DFT results

Task: estimate the r2SCAN result for LiCeCu2As2 (P-3m1).
Answer: E_f -0.83 eV/atom